- hydrogen-terminated silicon (100)-(2×1) with one hydrogen atom at each end of every dimer, band of the Si-H stretch of SiH bonded to three Si (one mode per cell) at the reacting site before the step Si-H* + HfCl4 → Si-Cl* + HfHCl3, computational cell 1.2 nm² in area: r²SCAN+rVV10 average length of the bonds undergoing the stretching vibration 1.493 Å, longitudinal Cartesian force constant between the bonded atoms 16.1 eV/Å²
- α-cristobalite SiO2(101) with 4.9 single silanols per nm², band of the C-C stretch of CH bonded to two C and Hf (mixed with the bend of CH bonded to two C and Hf; the highest in wavenumber of 3 such; 2 modes per cell) at the reacting site after the step O-H* + Hf(MeCp)2Me(OMe) → O-Hf(MeCp)2(OMe)* + CH4, 1.6 nm² cell: r²SCAN+rVV10 (remark: the product may have lower forms) average length of the bonds undergoing the stretching vibration 1.415 Å, longitudinal Cartesian force constant between the bonded atoms 28.6 eV/Å², fraction of the band's vibrational character from the assigned motion 38 %